Ir growth on the Ir(100) surface by thermal ALD with CpIr(CO)2/O$_3$/H$_2$ cycles, doses: 10 Pa for 2 s then 100 Pa for 10 s then 100 Pa for 10 s, with 5 s purges / a mean-field microkinetic model on optB88-vdW//rev-vdW-DF2 (worse than guessing on published processes) (remark: this model missed its lab check; the precursor already loosens a ligand as it lands; the model has no sink for the precursor's carbon, so any that stays limits growth; no sign that the precursor is stable; near this end, the outcome rests on a by-product's vapour pressure, which is very unsure) / maximum deposition temperature within the ALD window, scanned from 50 to 400 °C: 400 °C